Simulation summary

Within r2SCAN, La3GaOS5 [Pnma] (at 600 K) is found to have an a-axis lattice thermal conductivity of a single 100 nm grain of 0.70 W/m·K, a b-axis lattice thermal conductivity of a single 100 nm grain of 1.3 W/m·K and a phonon thermal conductivity in the c direction inside one 100 nm grain of 0.74 W/m·K.